Simulation summary

R-3c Ga2O3(01-12) on C2/c SnNb2O6(100) was studied in r²SCAN+rVV10 with HSE06 band edges, where its Ev(film) - Ev(substrate) equals -2.18 eV and its Ec(film) - Ec(substrate) equals -0.0218 eV.

Within r²SCAN+rVV10 with HSE06 band edges, CdF2(110) (Fm-3m) grown on CuBSe2(101) (I-42d) is found to have an Ev(film) - Ev(substrate) of -4.35 eV and an Ec(film) - Ec(substrate) of -1.47 eV.

the GaSb0.5As0.5–Al0.9375In0.0625As heterointerface, strained to Al0.9375In0.0625As (001) was studied in HSE06+SOC, where its Ec(second layer) - Ec(first layer) equals -0.0324 eV, its Ev(first layer) - Ev(second layer) equals 1.15 eV, its theoretical energy gap of the first layer equals 0.853 eV and its theoretical energy gap of the second layer equals 1.97 eV.

Within HSE06+SOC, InAs0.3125P0.6875/In0.6875Al0.3125P on InP(001) is found to have an Ec(second layer) - Ec(first layer) of 0.567 eV, an Ev(first layer) - Ev(second layer) of 0.248 eV, a theoretical energy gap of the first layer of 1.02 eV and a theoretical energy gap of the second layer of 1.83 eV.